First-principles data

MS-PBEl predicts that Cu2Ni2AsP [No. 99] has an electronic DOS in a window of about ±0.2 eV centered on the Fermi energy of 0.633 states/eV per atom.